Computed values

Crystal, Case, Method, Result
*AlH(CH₃)₂Cl + *NiCl → *AlH(CH₃)Cl + *Ni(CH₃)Cl on Al-terminated NiAl(100), -, rev-vdW-DF2, Al-C distance in the transition state (breaking bond) 3.39 Å; C-Ni distance in the transition state (forming bond) 3.41 Å; magnitude of the transition state's imaginary frequency (rigid slab) 126 cm-1; net Bader charge on the adsorbate in the transition state -3.83 e; zero-point correction to the forward barrier -0.04 eV
reaction Al(Me-amd)(C2H5)2* → Al(Me-amd)(C2H5)* + C2H5* on Al/Cu-terminated θ-CuAl2(101), "Me-amd: N,N'-dimethylacetamidinate", rev-vdW-DF2, Al-C distance in the transition state (breaking bond) 2.42 Å; magnitude of the transition state's imaginary frequency (rigid slab) 45 cm-1; net Bader charge on the adsorbate in the transition state -0.29 e; zero-point correction to the forward barrier -0.01 eV